Computed values

r2SCAN on r2SCAN+rVV10 geometries gives a surface Al atom (bonded to 7 Al, and to O of the adsorbate; 0.2 Å above the adsorbate-free surface's top heavy atom) beside intact adsorbed HCOOH on clean Al(111) (coverage 0.91 per nm²) an atoms-in-molecules (AIM) charge on Al in the ground state of 0.78 e and a Bader charge on Al in the core-hole state, including the charge of the hole of -0.49 e.
r2SCAN meta-GGA predicts that interstitial Al in ZrSi2 (Cmcm) has a partial charge on aluminum from Bader analysis of 2.00 e, a μ(Al) of 0 μB, a defect relaxation volume of 18.7 Å3, a shortest aluminum-silicon distance of 2.35 angstrom and a shortest aluminum-zirconium distance of 2.89 angstrom.
r2SCAN on r2SCAN+rVV10 geometries gives a surface Al atom (bonded to F and 3 O, and to C of the adsorbate; 1.4 Å below the adsorbate-free surface's top heavy atom) beside intact adsorbed GaEt3 on am-Al2O3 with a surface F concentration of 7.2 at./nm² (coverage 0.90 per nm²) (remark: one small patch, and a learned potential made the glass; the surface is metastable, as it has a lower form; a bond of the surface opens) an atoms-in-molecules (AIM) charge on Al in the ground state of 2.49 e and a Bader charge on Al in the core-hole state, including the charge of the hole of 2.78 e.
r2SCAN meta-GGA predicts that Si on Al's site next to a vacancy of As in zinc-blende AlAs (F-43m) (charge 0, atom: Al with 3 As at 2.47 to 2.52 Å, 2.1 Å from the defect) (remark: the vacancy's electrons may be shared out unevenly) has a QTAIM atomic charge of Al in the ground state of 1.46 e and a defect-induced change in the Bader charge on aluminum of -0.53 e.
r2SCAN meta-GGA gives the N_i–Y_Al pair in wurtzite aluminum nitride (charge -1, atom: Al with 5 N at 1.86 to 1.94 Å, 1.9 Å from the defect) a QTAIM atomic charge of Al in the ground state of 2.42 e and a defect-induced change in the Bader charge on aluminum of 0.02 e.
r2SCAN meta-GGA predicts that the B_Mg–Al_Mg pair in magnesium oxide (Fm-3m) (charge +2, atom: Al with 6 O at 1.92 to 2.05 Å, part of the defect) has a QTAIM atomic charge of Al in the ground state of 2.51 e.
r2SCAN meta-GGA predicts that the P_C–Al_Si pair in 4H-silicon carbide (P63mc) (4H polytype, charge 0, on the C site with 4 Si at 1.89 Å and the Si site with 4 C at 1.88 to 1.89 Å, atom: Al with 3 C at 1.94 Å and 1 P at 2.23 Å, part of the defect) has a QTAIM atomic charge of Al in the ground state of 2.29 e.